Calculated properties

Formula	System	Functional	Remark	Segregation energy relative to a substitutional site in bulk IrAl (negative = favorable segregation) [eV]
Mg substituting for Ir at the Σ5 (310)[001] symmetric tilt grain boundary in IrAl with the CsCl structure	substitutional at the most open Ir site, one solute per 0.85 nm²	r2SCAN meta-GGA	not checked against measurements	-0.99